{"formula": "CH3NH* → CH2NH* + H* on Hf/N-terminated HfN(100)", "xc": "harmonic transition-state theory on RPBE//rev-vdW-DF2", "remark": "the program warned about an electronic state", "log10 of the forward rate constant in s⁻¹ (200 °C)": 5.5, "log10 of the forward rate constant in s⁻¹ (300 °C)": 6.8, "log10 of the forward rate constant in s⁻¹ (400 °C)": 7.7, "log10 of the backward rate constant in s⁻¹ (300 °C, per site at unit coverages)": 5.6}
{"formula": "the gas-phase ion-pair formation e⁻ + YH(OMe)2 → Y(OMe)2⁺ + H⁻ + e⁻", "xc": "PBE0-D3(BJ)//ωB97X-D3(BJ)", "remark": "not checked against measurements", "thermochemical threshold energy at 0 K [eV]": 7.64}
{"formula": "the gas-phase dissociation Ir(Me-amd)(C2H4)2 → Ir(Me-amd)(C2H4) + C2H4", "case": "Me-amd: N,N'-dimethylacetamidinato", "xc": "ωB97M-V//ωB97X-D3(BJ)", "remark": "not checked against measurements", "bond dissociation energy at 0 K [eV]": 2.05}
{"formula": "HfSiO4", "sg": "I41/amd", "case": "Ga on Si's site, with the pure elements as reservoirs", "xc": "rev-vdW-DF2 with HSE06 band edges", "remark": "not checked against measurements", "formation energy with Fermi level in mid gap [eV]": 3.67, "most stable charge with Fermi level in mid gap [e]": -1}
{"formula": "amorphous Al2O3 surface bearing 7.2 OH per square nanometre", "case": "etch step *Al + *OH + HBr(g) → *Al-Br + H2O(g) (HBr turning OH into H2O), 1.11 nm² cell", "xc": "r2SCAN+rVV10", "remark": "one patch of a glass that a learned potential made; other bonds change too; the surface is metastable, as it has a lower form", "length of the new Al-Br bond in the product [Å]": 2.31}
{"formula": "H/Si(110) (1 H on each first-layer Si)", "case": "reaction SiH3Me → SiH2Me* + H* (opening one of the surface's Si-Si bonds; SiH3Me = methylsilane), 1.25 nm² cell", "xc": "r2SCAN+rVV10", "length of the new Si-Si bond in the product [Å]": 2.36, "length of the new H-Si bond in the product [Å]": 1.49}
{"formula": "the aqueous cleavage of the Si-O bond of Si(OH)3-OSiF3 (a cluster model of SiO2) by OH⁻", "case": "3 further explicit waters, etchant at 1 mol/L, associative path", "xc": "LC-ωPBE-D3(BJ)/SMD//B3LYP-D4", "remark": "this method missed its lab check; the change with temperature is unreliable", "log10 of the Eyring rate per bond in s⁻¹ (80 °C, 1 mol/L of etchant)": 4.6}
{"formula": "Ru-adsorbed fcc Rh(100), 1 Ru atom per simulation cell", "case": "116 Å² surface cell", "xc": "r²SCAN", "mean Rh-Ru bond length between added atoms and the substrate [Å]": 2.62}